Simulation summary

C18H20N6O6 [P-1] / r²SCAN+rVV10 / E_above_hull: 340 meV per atom / cohesive energy: 4.78 eV/atom / mass density: 1.54 g/cm³
Zr6As2N [C2/m] / r2SCAN / N(EF): 0.56 per eV per atom